First-principles data

compound & space group & functional & remark & result \\
\hline
KHoW2O8 (potassium holmium tungsten oxide) & C2/c, No. 15 & hybrid DFT (HSE06) & 4f levels left out & theoretical minimum direct energy gap 5.17 eV; bandgap calculated with spin–orbit coupling (SOC) 5.10 eV; theoretical spin-orbit-corrected direct band-gap energy 5.12 eV \\
CuMg2WO6 & P1 & hybrid DFT (HSE06) & - & theoretical minimum direct energy gap 3.12 eV; bandgap calculated with spin–orbit coupling (SOC) 3.08 eV \\
RbSc3F10 (rubidium scandium fluoride) & Pmma, No. 51 & hybrid DFT (HSE06) & - & theoretical minimum direct energy gap 8.31 eV; bandgap calculated with spin–orbit coupling (SOC) 8.23 eV \\
C9H6BrNO2 & P21/c, No. 14 & r2SCAN+rVV10 & - & theoretical minimum direct energy gap 3.18 eV \\
NaAg2CeCl8 (sodium silver cerium chloride) & P2/m, No. 10 & hybrid DFT (HSE06) & - & theoretical minimum direct energy gap 0.47 eV \\
TaV2O6 (tantalum vanadium oxide) & P1, No. 1 & hybrid DFT (HSE06) & - & theoretical minimum direct energy gap 2.53 eV; bandgap calculated with spin–orbit coupling (SOC) 2.48 eV \\
Cs3NbOS3 & R3m & hybrid DFT (HSE06) & - & theoretical minimum direct energy gap 3.74 eV; bandgap calculated with spin–orbit coupling (SOC) 3.73 eV \\
Sr2Cu3O4Cl2 & I4/mmm & hybrid DFT (HSE06) & - & theoretical minimum direct energy gap 3.59 eV \\
Rb2NpF6 (rubidium neptunium fluoride) & Cmcm, No. 63 & hybrid DFT (HSE06) & - & theoretical minimum direct energy gap 3.97 eV \\
CaSc2I6 (calcium scandium iodide) & P-1, No. 2 & hybrid DFT (HSE06) & - & theoretical minimum direct energy gap 1.01 eV; bandgap calculated with spin–orbit coupling (SOC) 0.97 eV \\
C4H4N4Cl2 & P21/c, No. 14 & hybrid DFT (HSE06) & - & theoretical minimum direct energy gap 3.00 eV; bandgap calculated with spin–orbit coupling (SOC) 2.91 eV \\
MgCoF6 & P-31c & hybrid DFT (HSE06) & - & theoretical minimum direct energy gap 3.54 eV \\
S8Sb3Tl3U & R-3m, No. 166 & hybrid DFT (HSE06) & - & theoretical minimum direct energy gap 0.81 eV \\
Pb3EuI8 (lead europium iodide) & R-3m, No. 166 & hybrid DFT (HSE06) & - & theoretical minimum direct energy gap 2.20 eV \\
PbMgHgF6 (lead magnesium mercury fluoride) & P-31c, No. 163 & hybrid DFT (HSE06) & - & theoretical minimum direct energy gap 4.69 eV; bandgap calculated with spin–orbit coupling (SOC) 4.28 eV; theoretical spin-orbit-corrected direct band-gap energy 4.60 eV \\
CoMgO7P2 & P-1, No. 2 & hybrid DFT (HSE06) & - & theoretical minimum direct energy gap 4.95 eV \\
Cs3KW2S8 (cesium potassium tungsten sulfide) & P-3m1, No. 164 & hybrid DFT (HSE06) & - & theoretical minimum direct energy gap 3.04 eV; bandgap calculated with spin–orbit coupling (SOC) 3.01 eV; theoretical spin-orbit-corrected direct band-gap energy 3.02 eV \\
CuCd2GaS4 & Cm & hybrid DFT (HSE06) & - & theoretical minimum direct energy gap 1.14 eV; bandgap calculated with spin–orbit coupling (SOC) 1.13 eV; theoretical spin-orbit-corrected direct band-gap energy 1.13 eV \\
Ag2In2STe3 & C2, No. 5 & hybrid DFT (HSE06) & - & theoretical minimum direct energy gap 1.06 eV; bandgap calculated with spin–orbit coupling (SOC) 0.91 eV; theoretical spin-orbit-corrected direct band-gap energy 0.91 eV \\
RbIrF6 (rubidium iridium fluoride) & P-1, No. 2 & hybrid DFT (HSE06) & - & theoretical minimum direct energy gap 2.01 eV \\
KO2SU & P4mm, No. 99 & DFT (r2SCAN) & - & theoretical minimum direct energy gap 1.40 eV; bandgap calculated with spin–orbit coupling (SOC) 0.95 eV \\
IO4Sc3 & Cmcm, No. 63 & hybrid DFT (HSE06) & - & theoretical minimum direct energy gap 4.79 eV; bandgap calculated with spin–orbit coupling (SOC) 4.51 eV; theoretical spin-orbit-corrected direct band-gap energy 4.55 eV \\
O6PdRhTe & P-31c, No. 163 & hybrid DFT (HSE06) & - & theoretical minimum direct energy gap 0.74 eV \\
AgGaGeTe4 & I-4, No. 82 & hybrid DFT (HSE06) & - & theoretical minimum direct energy gap 1.58 eV; bandgap calculated with spin–orbit coupling (SOC) 0.87 eV; theoretical spin-orbit-corrected direct band-gap energy 1.26 eV \\